1. HfSnPt2S8 (space group P2/m), +2% biaxial strain in the (001) plane, other dimensions held: TM theoretical band gap 0.00 eV
2. Zr₂HfS₂Se₄ (space group P3m1, no. 156), lattice parameters set to Zr₂TiS₂Se₄ values: hybrid DFT (HSE06) theoretical band gap 0.74 eV